Calculated properties

Within PBEsol+SOC, Ca2MnNi2 [No. 12] is found to have a DOS near EF (about ±0.4 eV) of 0.729 states/eV per atom, a maximum atom-resolved spin moment of 3.416 μB and a largest absolute orbital contribution to an atom's magnetic moment of 0.016 μB.
Hg4SeTe3 [No. 160] was studied in DFT-PBEsol, where its atomic volume equals 33 Å3/atom.